RuS3O9 [Cc, no. 9] | r²SCAN | gap slope with pressure 59.9 meV/GPa | theoretical gap slope with log volume -1.76 eV | theoretical least direct gap slope with log volume -1.66 eV | hydrostatic bulk modulus 29.3 GPa